Simulation summary

Mg-doped wurtzite ZnS with Mg on 16.7% of cation sites, stress-free, Zn₄₀Mg₈S₄₈ SQS supercell, one configuration
functional: r²SCAN
remark: not checked against measurements
unit-cell parameter a: 3.843 Å
lattice parameter c: 6.287 Å